Simulation summary

4H-SiC in P6_3mc, complex formed by substitutional Sc on the Si site and substitutional vanadium on the Si site, 4H polytype, charge -1, spin 1/2, on the quasi-cubic site of Si and the quasi-cubic site of Si, about C1 symmetry, nucleus: C with 2 Si at 1.82 to 1.83 Å, 1 V at 1.88 Å and 1 Sc at 2.12 Å, 1.88 Å from the atom with the most spin by r2SCAN on HSE06 geometries (remark: in a test radical the isotropic part was over 25% off the all-electron value) -> isotropic ¹³C hyperfine coupling a -23.2 MHz, axial ¹³C hyperfine coupling b (A∥ = a + 2b) -4.71 MHz
cubic diamond (C), substitutional Ni, charge 0, spin 1, about C3v symmetry, nucleus: C with 4 C at 1.54 to 1.56 Å, 2.94 Å from the atom with the most spin, mean of 3 alike by HSE -> isotropic ¹³C hyperfine coupling a 4.04 MHz, axial ¹³C hyperfine coupling b (A∥ = a + 2b) -0.50 MHz, net spin on the atom (in its Voronoi cell) 0.011 electrons, net s spin on the atom (in its PAW sphere) 0.001 electrons, net p spin on the atom (in its PAW sphere) 0.007 electrons